Computed values

## CN|Si1Ge4Si1|NC at −2% strain with 19×10¹² electrons per cm²
Our DFT code (LDA, charged gate) results
gate bias voltage: -1.94 V
CET: 1.70 nm

## H|Ge1Si1|H at −0.48% strain with 6×10¹² electrons per cm²
Our DFT code (LDA, rigid bands) results
gate bias voltage: 1.38 V
CET: 1.72 nm

## H|Si2|Br at +1% strain with 16×10¹² holes per cm²
Quantum ESPRESSO (PBE, charged gate) results
gate bias voltage: -1.42 V
CET: 1.73 nm

## CN|Si5|Br at +2% strain with 20×10¹² electrons per cm²
DFT (r2SCAN) results
gate bias voltage: -1.95 V
CET: 1.81 nm

## Cl|Ge5Si1|NC at −2% strain with 19×10¹² electrons per cm²
Our DFT code (LDA, charged gate) results
gate bias voltage: 0.515 V
CET: 1.53 nm

## CH3|Si1Ge1|CH3 at −1.5% strain with 18×10¹² electrons per cm²
VASP (PBE, rigid bands) results
gate bias voltage: 3.51 V
CET: 1.63 nm

## H|Si2|F with 10×10¹² electrons per cm²
Quantum ESPRESSO (PBE, charged gate) results
gate bias voltage: 1.86 V
CET: 1.68 nm

## CN|Si1Ge2Si1|H at +0.5% strain with 18×10¹² electrons per cm²
DFT (r2SCAN) results
gate bias voltage: -1.70 V
CET: 1.73 nm